DFT results

BaSr2Ga3 (P-1); WC; energy of mixing from BaGa and SrGa in the R-3m structure -1.423 meV/atom